Crystal & Space group & Theory & Remark & ΔE$_{mix}$ vs. Pm$\bar{3}$m Mn$_3$AlC and Pm$\bar{3}$m Sc$_3$AlC [meV atom⁻¹] \\
\hline
Sc2MnAlC & P4/mmm & DFT (PBEsol) & doubtful: the cell and its end members may not have kept one structure & 12.42 \\